| compound | case | theory | remark | lower limit of log10 of the uptake rate on H-terminated Si(110) over that on SiO2 (400 °C) | lower limit of log10 of the uptake rate on H-terminated Si(110) over that on SiO2 (500 °C) | lower limit of log10 of the uptake rate on H-terminated Si(110) over that on SiO2 (600 °C) | upper limit of log10 of the uptake rate on H-terminated Si(110) over that on SiO2 (400 °C) | upper limit of log10 of the uptake rate on H-terminated Si(110) over that on SiO2 (500 °C) | upper limit of log10 of the uptake rate on H-terminated Si(110) over that on SiO2 (600 °C) |
|---|---|---|---|---|---|---|---|---|---|
| Si(110), with one H on each top Si atom versus amorphous SiO2 with 4.1 OH per nm² | initial uptake of PH3 with no inhibitor, precursor at 10 Pa | transition-state theory on ωB97M-V//r2SCAN+rVV10 (no better than guessing on published processes) | r2SCAN+rVV10 missed its lab check on sticking probabilities; first steps on ideal surfaces, not a film's selectivity; one patch of a glass that a learned potential made; the limits are for a further step that takes 1 s or no time; the slab has a lower form; this approach missed its lab check on selectivity | 1.3 | -0.3 | -1.0 | 4.3 | 5.6 | 5.4 |